First-principles data

Formula, Space group, System, Method, Remark, Result
BaPtGaSn2, I4mm, "K substituting for Ba, 1 in 5", HSE06, -, electronic DOS in a window of about ±0.4 eV centered on the Fermi energy 0.334 states/eV per atom
Nb2Pd9Sb, "P4/mmm, tetragonal", "neutral niobium vacancy defect (Vac(Nb)), 24-atom simulation cell", PBEsol, -, electronic DOS in a window of about ±0.4 eV centered on the Fermi energy 0.475 states/eV per atom
As2BIn2P, "Imm2, orthorhombic", "neutral phosphorus interstitial (P(i)), 30-atom simulation cell", HSEsol, -, electronic DOS in a window of about ±0.4 eV centered on the Fermi energy 0.091 states/eV per atom
Ga5N3P2, "R3m, rhombohedral", -, mBEEF, -, electronic DOS in a window of about ±0.4 eV centered on the Fermi energy 0.043 states/eV per atom
W2TiSi2C5, R3m, "In substituting for Si (site 2 of 2), 1 in 8", HISS, -, electronic DOS in a window of about ±0.4 eV centered on the Fermi energy 0.225 states/eV per atom
CuP2Pd7, "Fmmm, orthorhombic", -, PBEsol, doubtful: it relaxed to a cell whose proportions differ from the given one's by over 8%, electronic DOS in a window of about ±0.4 eV centered on the Fermi energy 0.474 states/eV per atom
H4HfV2, "I41/a, tetragonal", -, HISS+SOC, -, electronic DOS in a window of about ±0.4 eV centered on the Fermi energy 0.201 states/eV per atom
Fe4Ni5Pd5Pt2, "Cm, monoclinic", "lithium-on-nickel substitution (Li(Ni)) (site 3 of 3), 10% Li substitution", r2SCAN, -, electronic DOS in a window of about ±0.4 eV centered on the Fermi energy 0.621 states/eV per atom; spin polarisation near the Fermi level -58.71 %; total magnetic moment per cell 38.4 Bohr magnetons; maximum local spin moment 3.381 Bohr magnetons
TiCoGe, Pnma, -, r2SCAN, -, electronic DOS in a window of about ±0.4 eV centered on the Fermi energy 0.703 states/eV per atom
Ta2AlC MAX phase, P63/mmc, "Ni substituting for Al, 1 in 8", r2SCAN, -, electronic DOS in a window of about ±0.4 eV centered on the Fermi energy 0.367 states/eV per atom
CaCuSn, Pnma, "As substituting for Sn, 1 in 8", r2SCAN, -, electronic DOS in a window of about ±0.4 eV centered on the Fermi energy 0.383 states/eV per atom
Ca2Ge2NiRh, "P-4m2, tetragonal", "platinum-on-rhodium substitution (Pt(Rh)), on 1 of 4 sublattice sites", r2SCAN, -, electronic DOS in a window of about ±0.4 eV centered on the Fermi energy 0.737 states/eV per atom
Al3W, "Pmm2, orthorhombic", "neutral aluminum vacancy defect (Vac(Al)) (site 1 of 3), 32-atom simulation cell", r2SCAN+SOC, -, electronic DOS in a window of about ±0.4 eV centered on the Fermi energy 0.364 states/eV per atom
B2CaNbO6, "R-3, rhombohedral", "neutral lithium interstitial (Li(i)), 40-atom simulation cell", rev-vdW-DF2, -, electronic DOS in a window of about ±0.4 eV centered on the Fermi energy 0.638 states/eV per atom
Si5C, P-4m2, "neutral Si vacancy (site 2 of 6), 48-atom cell", LDA, doubtful, electronic DOS in a window of about ±0.4 eV centered on the Fermi energy 0.134 states/eV per atom
NbPt9Zr2, "P4/mmm, tetragonal", "zinc-on-platinum substitution (Zn(Pt)) (site 2 of 4), on 1 of 18 sublattice sites", PBEsol, "doubtful: the average over energy may be far from the value at the Fermi level itself, and can even change the other way", electronic DOS in a window of about ±0.4 eV centered on the Fermi energy 0.797 states/eV per atom